Calculated properties

At the SevenNet-0 (machine-learned potential) level, Pb3SnTeSSe2 (C2/m) shows a ΔE_f of -0.48 eV/atom.